[DFT (r2SCAN)] a-InGaZnO4 obtained at a quenching rate of 270 K ps⁻¹, Ga atom (bonded to 5 O; 3.94 Å from the defect) at an O vacancy holding two H (charge +2; as one H on metal and a hydroxyl; the missing O was bonded to 3 Zn; nearest metals Zn at 1.8 Å, Zn at 2.2 Å, Zn at 2.5 Å, Zn at 3.2 Å and In at 3.7 Å) (remark: not checked against measurements; a learned potential made the glass; without the cell's charged background, about 0.2 eV higher per unit of positive charge; with the core hole its sign may differ): initial-state Ga 1s binding-energy shift (relative to its element's mean in the defect-free film) = 0.28 eV, initial-state Ga 1s binding-energy shift (relative to the same atom without the defect) = 0.14 eV
[DFT (r2SCAN)] amorphous Ga2O3, Ga atom (bonded to 5 O; 3.33 Å from the defect) at an O vacancy holding two H (charge +2; as one H on metal and a hydroxyl; the missing O was bonded to 3 Ga; nearest metals Ga at 1.8 Å, Ga at 1.8 Å, Ga at 2.6 Å, Ga at 3.1 Å and Ga at 3.5 Å) (remark: not checked against measurements; a learned potential made the glass; without the cell's charged background, about 0.2 eV higher per unit of positive charge; with the core hole its sign may differ): initial-state Ga 1s binding-energy shift (relative to its element's mean in the defect-free film) = 0.36 eV, initial-state Ga 1s binding-energy shift (relative to the same atom without the defect) = 0.39 eV
[DFT (r2SCAN)] a-In–Ga–Zn–O with cation ratio In:Ga:Zn = 3:1:2, Ga atom (neighbours O at 1.89, 1.90, 1.91 and 1.96 Å; H at 1.68 Å; nearest metal Zn at 3.04 Å; 1.68 Å from the defect) at interstitial H (charge -1; as H on metal; nearest metals Ga at 1.7 Å, In at 1.9 Å, Zn at 2.2 Å, Ga at 3.0 Å and In at 3.4 Å) (remark: not checked against measurements; a learned potential made the glass; the structure isn't a minimum in HSE06; usually not the lowest form at this charge; without the cell's charged background, about 0.2 eV higher per unit of positive charge; with the core hole its sign may differ): initial-state Ga 1s binding-energy shift (relative to its element's mean in the defect-free film) = 0.22 eV, initial-state Ga 1s binding-energy shift (relative to the same atom without the defect) = -0.12 eV
[DFT (r2SCAN)] a-In–Ga–Zn–O with cation ratio In:Ga:Zn = 1:3:2, Ga atom (bonded to 4 O; 2.63 Å from the defect) at an O vacancy holding one H (charge -1; as H on metal; the missing O was bonded to 1 In and 3 Ga; nearest metals Ga at 1.8 Å, Ga at 2.2 Å, In at 2.2 Å, Ga at 2.4 Å and Ga at 3.0 Å) (remark: not checked against measurements; a learned potential made the glass; metals trap two of the electrons, and in HSE06 such forms are almost never as stable as charge +1; includes a lasting rearrangement of the glass; without the cell's charged background, about 0.2 eV higher per unit of positive charge; with the core hole its sign may differ): initial-state Ga 1s binding-energy shift (relative to its element's mean in the defect-free film) = 0.36 eV, initial-state Ga 1s binding-energy shift (relative to the same atom without the defect) = 0.04 eV
[DFT (r2SCAN)] amorphous ternary oxide containing indium and gallium in a mole ratio of 1 to 1, Ga atom (bonded to 4 O; 3.69 Å from the defect) at an O vacancy (charge 0; the missing O was bonded to 2 In and 1 Ga; nearest metals In at 1.6 Å, In at 1.8 Å, Ga at 2.2 Å, Ga at 3.6 Å and Ga at 3.7 Å) (remark: not checked against measurements; a learned potential made the glass; with the core hole its sign may differ): initial-state Ga 1s binding-energy shift (relative to its element's mean in the defect-free film) = 0.06 eV, initial-state Ga 1s binding-energy shift (relative to the same atom without the defect) = -0.11 eV
[DFT (r2SCAN)] a-In–Ga–Zn–O with cation ratio In:Ga:Zn = 4:2:3, Ga atom (bonded to 5 O; 3.57 Å from the defect) at an O vacancy (charge +2; the missing O was bonded to 2 In and 1 Ga; nearest metals In at 2.3 Å, In at 2.3 Å, Ga at 2.4 Å, Zn at 2.6 Å and Zn at 3.4 Å) (remark: not checked against measurements; a learned potential made the glass; without the cell's charged background, about 0.2 eV higher per unit of positive charge; with the core hole its sign may differ): initial-state Ga 1s binding-energy shift (relative to its element's mean in the defect-free film) = 0.14 eV, initial-state Ga 1s binding-energy shift (relative to the same atom without the defect) = -0.17 eV
[DFT (r2SCAN)] a-In–Ga–Zn–O with cation ratio In:Ga:Zn = 1:1:2, Ga atom (bonded to 4 O; 2.90 Å from the defect) at interstitial H (charge +1; as a hydroxyl; nearest metals Ga at 2.4 Å, Zn at 2.5 Å, Zn at 2.6 Å, Zn at 2.8 Å and Ga at 2.9 Å) (remark: not checked against measurements; a learned potential made the glass; without the cell's charged background, about 0.2 eV higher per unit of positive charge; with the core hole its sign may differ): initial-state Ga 1s binding-energy shift (relative to its element's mean in the defect-free film) = 0.33 eV, initial-state Ga 1s binding-energy shift (relative to the same atom without the defect) = -0.04 eV
[DFT (r2SCAN)] amorphous In-Ga oxide (In:Ga = 2:1), Ga atom (bonded to 4 O; 2.93 Å from the defect) at an O vacancy holding two H (charge +2; as one H on metal and a hydroxyl; the missing O was bonded to 3 In and 1 Ga; nearest metals In at 2.1 Å, Ga at 2.1 Å, In at 2.4 Å, In at 2.6 Å and In at 3.3 Å) (remark: not checked against measurements; a learned potential made the glass; without the cell's charged background, about 0.2 eV higher per unit of positive charge; with the core hole its sign may differ): initial-state Ga 1s binding-energy shift (relative to its element's mean in the defect-free film) = 0.25 eV, initial-state Ga 1s binding-energy shift (relative to the same atom without the defect) = 0.17 eV
[DFT (r2SCAN)] amorphous ternary oxide containing gallium and zinc in a mole ratio of 5 to 1, Ga atom (with a share of the trapped electrons; neighbours O at 1.81, 1.84, 1.85 and 1.85 Å; nearest metal Ga at 2.80 Å; 2.34 Å from the defect) at an O vacancy (charge 0; the missing O was bonded to 2 Ga and 2 Zn; nearest metals Zn at 1.6 Å, Ga at 1.6 Å, Zn at 2.2 Å, Ga at 2.3 Å and Ga at 3.2 Å) (remark: not checked against measurements; a learned potential made the glass; with the core hole its sign may differ): initial-state Ga 1s binding-energy shift (relative to its element's mean in the defect-free film) = 0.38 eV, initial-state Ga 1s binding-energy shift (relative to the same atom without the defect) = 0.40 eV